Task: estimate the HSE06@PBE result for ZrS3 (zirconium trisulfide) (space group P21/m) ((001) in-plane biaxial strain of +2%, no out-of-plane cell relaxation).
Answer: calculated smallest direct gap 2.285 eV
In experiments on unstrained ZrS3 (ZrSe3 type, P21/m), the smallest direct gap is 2.57 eV (single crystal, E perpendicular to b, optical absorption).

Task: estimate the optB88-vdW result for InPO3 (space group R3m) (under uniaxial strain of -0.75% in the [11-20] direction).
Answer: calculated smallest direct gap 1.161 eV

Q: What does PBE0 give for Si2GeSn (space group Pmm2) ((001) in-plane biaxial strain of +3%, no out-of-plane cell relaxation) (remark: doubtful: the step to a band edge, which was taken from another method's bands, may not hold here)?
A: The calculated smallest direct gap is 1.553 eV.

Task: estimate the DFT-PBE result for GeSi3 (space group R3m).
Answer: calculated smallest direct gap 1.154 eV